Calculated properties

ScPaF8 (P-42c) / r²SCAN / calculated band gap: 4.42 eV
Cs2RbCrO4 (P21) / r²SCAN+U / calculated band gap: 0.69 eV
AgAsSe2 (R3m) / HSE06 / calculated band gap: 0.78 eV [measured: AgAsSe2 (rocksalt (B1), Fm-3m): band gap = 0.9 eV]
BiSbS2Cl2 (Pmc21) / HSE06 / calculated band gap: 2.11 eV
La4C (P3m1) / r²SCAN / calculated band gap: 0.00 eV
Ag2RuTaO6 (R-3) / HSE06 / calculated band gap: 0.88 eV
Ac2CoTiO6 (C2/m) / r²SCAN+U / calculated band gap: 2.79 eV
Li2SiO3 (P31) / HSE06 / calculated band gap: 7.16 eV
MgPt2O4 (I41) / HSE06 / calculated band gap: 0.29 eV
CsGaSe2-mC16 / HSEsol / calculated band gap: 3.51 eV
TlHgO2Cl (C2/m) / HSE06 / calculated band gap: 1.04 eV
Hf3Rh2IrBi3 (I-4m2) / PBE / calculated band gap: 0.00 eV